DFT results

A15 AuV₃, Zr-on-vanadium substitution, 1 in every 24 substituted by r2SCAN+D3(BJ) (remark: doubtful) => density of states within about 0.4 eV of the Fermi energy 1.060 states/eV per atom, spin polarization around the Fermi energy 10.08 %, total spin magnetic moment of the cell 6.714 μ_B, max. atomic spin moment m_s 1.329 μ_B